DFT results

Crystal; Space group; Case; Method; Calculated band gap [eV]; expt.
LiReO₄; No. 63; -; HSE06; 5.47; -
Lu₂(CN₂)₃; No. 155; -; HSE06; 4.93; -
brookite (TiO₂); -; -; an optimally tuned hybrid; 4.00; band gap 3.2 eV (brookite)
Li₅TcO₆; No. 12; -; GW (G₀W₀@r2SCAN); 2.94; -
SrN; No. 12; no spin; r2SCAN+rVV10; 0.00; -
HfCo₆Be₆; No. 71; -; r²SCAN; 0.00; -
LiMnTe₂; No. 156; -; r2SCAN+rVV10; 0.00; -
Ba₂MgI₆; No. 147; -; HSE06; 4.01; -